Calculated properties

MnFeGa in Pnma
functional: r2SCAN+SOC
orbital contribution to the Mn magnetic moment with spins oriented along the a axis: 0.013 Bohr magnetons
orbital contribution to the Fe magnetic moment with spins oriented along the a axis: 0.054 Bohr magnetons
Mn orbital moment for magnetization along the c axis: 0.009 Bohr magnetons
Fe orbital moment for magnetization along the c axis: 0.053 Bohr magnetons